Crystal & System & Theory & Remark & Shortest bond from adsorbate Al to surface Ni [Å] & Shortest bond from adsorbate Al to surface Al [Å] & Shortest bond from adsorbate H to surface Ni [Å] & Longest Al-C bond length within the adsorbate [Å] & Al-H bond length within the adsorbate [Å] \\
\hline
AlH(CH3)2 coadsorbed with a pre-existing Cp adlayer (3.7 per nm²) on Al/Ni-terminated NiAl(110) & A = 1.64 nm² & rev-vdW-DF2 & the layer rearranges into a higher form than its reference, and a lower one may exist & 2.51 & 2.85 & 1.54 & 2.01 & 1.89 \\